With DFT-PBE, we obtain for monoclinic AlCu$_2$O$_4$Sc in C2/m (constrained to the Cu$_2$InAlO$_4$ lattice) a calculated lowest direct bandgap of 1.834 eV.
With PET-OMAD-S (machine-learned potential), we obtain for tetragonal Al$_2$LaO$_6$Y in I-42m (+3% (100) biaxial strain) a mean atomic volume of 11.0 A^3/atom.
Calculations on LaLuIn2O6 in I-42m with DFT-PBEsol yield a m$_e$* of 0.31 m₀.
Calculations on trigonal PtSe$_6$SnV in P3m1 with rev-vdW-DF2 yield a lattice parameter a of 3.719 Å, a c-axis length of 16.93 Å, a volumetric mass density of 6.868 g/cm³, an average distance from each atom to its closest neighbor of 2.596 Å, a shortest V–neighbor distance in the first coordination shell of 2.551 Å and a longest V bond length in the first coordination shell of 2.572 Å.
Calculations on trigonal C$_5$GePb$_6$ in P3m1 with DFT (LDA) (remark: doubtful: it includes the strain energy of another functional's geometry) yield an E$_{form}$ of 1.39 eV atom⁻¹.
With GLLB-SC, we obtain for a sheet of ZnSnBr6 a calculated band gap of 3.78 eV.
With PBE+U, we obtain for cubic Cl$_6$GdK$_2$Na in Fm-3m a net magnetic moment μ of 0.70 μB per atom.
Calculations on tetragonal lead zirconate titanate 50/50 in P4mm with MACE-MPA-0 (machine-learned potential) (remark: doubtful: it relaxed to a cell whose proportions differ from the given one's by over 8%) yield a mean atomic volume of 14.7 A^3/atom.
With DFT-PBE, we obtain for orthorhombic NbO$_6$Pb$_2$Sc in Pmm2 a mean atomic volume of 14.5 A^3/atom.
Calculations on Au6SnGe in Pmm2 with DFT-r2SCAN yield a mean atomic volume of 18.4 A^3/atom.
With DFT-r2SCAN, we obtain for CoTi2O4 in Fd-3m (on the lattice of CoCr2O4) an average distance from each atom to its closest neighbor of 1.945 Å and an average distance from the Ti site to its 6 nearest neighbors of 2.018 Å.
With DFT-r2SCAN, we obtain for ZrSe2 in Fm-3m a mean Fermi velocity ⟨v$_F$⟩ of 3.224 10⁵ m/s, a C$_{11}$ of 179.9 GPa, a C$_{12}$ of 46.55 GPa and a C$_{44}$ of -3.32 GPa.
Calculations on trigonal Mo$_4$S$_7$Se in P3m1 with PBE+D3(BJ) yield an E$_{form}$ of -0.96 eV atom⁻¹.
Calculations on hexagonal CaCdGeP$_2$ in P6$_3$mc with DFT-PBEsol (remark: without LO-TO splitting) yield a highest optical phonon frequency at Γ of 305 cm⁻¹.
Calculations on GaSb in I-4m2 (at 1.5 GPa) with DFT-r2SCAN yield a lattice parameter a of 5.427 Å, a c-axis length of 3.106 Å, a volumetric mass density of 6.954 g/cm³, an average distance from each atom to its closest neighbor of 2.822 Å, a shortest Ga–neighbor distance in the first coordination shell of 2.822 Å and a longest Ga bond length in the first coordination shell of 3.106 Å. Experiment gives GaSb (cubic, F-43m) at ambient pressure a density of 5.61 g/cm³.
With DFT-PBEsol, we obtain for orthorhombic Bi$_2$O$_{10}$TaV in Amm2 a volumetric mass density of 5.615 g/cm³, an average distance from each atom to its closest neighbor of 1.886 Å, a lattice parameter a of 7.142 Å, a lattice parameter b of 7.041 Å, a c-axis length of 9.526 Å and an average distance from the Bi site to its 5 nearest neighbors of 2.053 Å.